Computed values

C dangling bond back-bonded to three Si atoms near the SiO2/4H-SiC(1-100) interface, 1.2 Å into the 4H-SiC from interface 2, total charge 0, reaction: C• + H2 → C-H + H | HISS (remark: one path at one site in one model; the same calculation in HSE06 missed its lab check) | formation energy of the initial state from the neutral dangling bond and gas-phase H2 -0.01 eV | transition-state energy relative to the isolated neutral dangling bond and gas-phase H2 0.81 eV | energy of the reaction-path end point relative to the neutral dangling bond and H2 at infinite separation 0.08 eV | ΔE_rxn (separated reactants → separated products) 0.08 eV
a Ga dangling bond (backed by three N) near the interface of Al2SiO5 on GaN(0001), 0.9 Å into the GaN from interface 1, the Ga face, (0001), of GaN against Al2SiO5, total charge 0, reaction: among the atoms of Ga• + H2, a step that breaks H-H and forms Ga-H | RPBE (remark: one path at one site in one model; not checked against measurements) | formation energy of the initial state from the neutral dangling bond and gas-phase H2 1.46 eV